DFT results

r²SCAN run on titanium at the coincidence-lattice interface of rhodium (111) with the tantalum-terminated (0001) face of WC-type TaN, interfacial solute density of one atom per 1.00 nm², 16:13 surface cells in coincidence at 13.9°, TaN side strained by 1.5% and 1.5% (remark: not checked against measurements; an idealized interface, with no sites tried inside the TaN) finished: min E_seg vs. substitutional solute in bulk Rh (E_seg < 0: segregation favored) = 0.19 eV
HSE06 run on wurtzite Al0.67Sc0.33N with Zn on 2.08% of the cation sites and Ti on 2.08% of the cation sites, stress-free, one quasi-random Al30Sc16TiZnN48 cell, single domain (remark: the same calculation in r2SCAN+rVV10 missed its lab check) finished: piezoelectric coefficient d33 = 25.2 pm/V, piezoelectric coefficient d31 = -8.8 pm/V, piezoelectric coefficient d15 = -2.2 pm/V, d33,f with in-plane substrate clamping, along c = 13.36 pm/V
PBEsol ΔSCF on r2SCAN+rVV10 geometries run on bare Ru(0001), C atom (bonded to 3 H and N; one of 8 alike) of intact adsorbed Hf(NMe2)4, coverage 0.99 per nm² (remark: its lab check passed, but had no case like this) finished: C 1s core-electron binding energy (CEBE) from EF on a scale anchored to one measured line = 285.37 eV
HISS + one-dimensional multiphonon theory with HSE06 coupling run on AlN, interstitial C, total spin moment of 1 μB in the -1 charge state and 0 μB in the -2 charge state, with a metastable structure in the -1 charge state (remark: such values missed their lab check badly, and real capture can be far faster) finished: direct non-radiative multiphonon capture cross-section for electrons at 300 K, defect initially in charge state -1 = 1.4e-22 cm²
r2SCAN + T-matrix and Boltzmann transport run on ZnO, H incorporated on the O sublattice, charge state +1, free-carrier scattering neglected, directionally averaged (remark: this method missed its lab check on dopants that give free carriers; the defect's scattering is probably a little low; rough, as an atom is too loosely held to be harmonic) finished: lattice thermal conductivity κL (300 K, 1e17 defects/cm³) = 48.0 W/(m·K), kL (300 K, defect conc. 1e18 cm⁻³) = 47.4 W/(m·K), lattice thermal conductivity κl (300 K, 1e19 defects/cm³) = 42.7 W/(m·K), phonon thermal conductivity at 300 K and a defect density of 1 × 10²⁰ cm⁻³ = 26.5 W/(m·K), lattice thermal conductivity (LTC) with 1 × 10^21 defects/cm^3 at T = 300 K = 9.46 W/(m·K)
HSE06 run on 3R-MoS2 (R3m), interstitial H (remark: a lower state may be missing; a charge may not be stable; not checked against measurements) finished: (1+/0) defect level above the top of the valence band = 0.93 eV, donor ionization energy (1+/0) = 0.41 eV, acceptor ionization energy (0/1-) = 1.13 eV, (0/1-) defect level below the bottom of the conduction band = 0.21 eV
HISS + transition-state theory with r2SCAN prefactors run on interstitial hydrogen in amorphous indium gallium oxide (In:Ga = 1:2), 180-atom supercell, sample 1 (remark: a learned potential made the glass; the activation energy is too high, to judge by measurements) finished: Ea(D) of the defect (q = +1, 100–400 °C) = 1.54 eV, lg(D0 / cm² s⁻¹), charge state +1, Arrhenius fit over 100–400 °C = -1.2
rev-vdW-DF2 run on reaction CH3C* + O* → CH2C* + OH* on the Co(0001) surface (remark: not checked against measurements) finished: reaction energy at infinite separation of the adsorbed species = 0.47 eV
RPBE//rev-vdW-DF2 run on adsorbed cyclo[CH(SiCl2)CHCHCHCH] on the Si-terminated NbSi2(10-12) surface (remark: the same calculation in rev-vdW-DF2 missed its lab check) finished: ΔE_form (ref. HCl(g), SiH4(g), CH4(g), H2(g)) = 5.32 eV
HSE06 on r2SCAN geometries run on amorphous multicomponent oxide with In, Ga and Zn cations in a mole ratio of 3:2:1, O atom (bonded to 1 In and 2 Ga at 1.83 to 2.24 Å), quenched, defect-free, sample ID 1 (remark: such values missed their lab check; a learned potential made the glass) finished: ¹⁷O NMR quadrupolar coupling parameter C_Q = 4.38 MHz
BEEF-vdW on rescaled rev-vdW-DF2 geometries run on Ti in place of one Ir atom 3.8 Å below the Ir(100) surface (remark: the same calculation in rev-vdW-DF2 missed its lab check on pure metals; the real surface reconstructs, unlike this one) finished: Ti_Ir defect formation energy with chemical potentials from solid Ti and solid Ir = -2.32 eV
LDA run on vacancy-compensated Sc-doped Pca2₁ HfO2, Sc on 12.5% of cation sites and vacancies on 3.12% of O sites, (111) film, 0% biaxial strain, one Hf28Sc4O62 SQS (remark: not checked against measurements) finished: lattice parameter a = 5.147 Å, b-axis lattice constant = 4.991 Å, c-axis length = 5.019 Å